First-principles data

Task: estimate the DFT (PBEsol) result for a (100) film of barium gold arsenide BaAu4As2 (about 12 Å thick (on the ordered crystal's own axes), with Ag for the outermost Au).
Answer: work function 3.4 eV

Task: estimate the HSE06 hybrid DFT result for a (110) film of WRh8 intermetallic (about 11 Å thick ({100} on the underlying cubic axes), with Pt for the outermost Rh).
Answer: work function 5.2 eV

Q: What does PBEsol+D3(BJ) give for a (10-11) slab of rhombohedral Ca4Ga2Al intermetallic [R-3m] (8.7 Å film)?
A: The work function is 2.9 eV.

Q: What does DFT (PBEsol) give for a (110) slab of monoclinic silver arsenide AgAs2 [P21/c] (11.9 Å film)?
A: The work function is 5.0 eV.